First-principles data

We ran r2SCAN on UNp2O6 (space group Immm) and found that its magnetic moment per atom is 0.00 μ_B/atom.
When CeV₂O₆(IO₃) (space group Pbcm) is calculated with r2SCAN, the magnetic moment per atom is 0.00 μ_B/atom.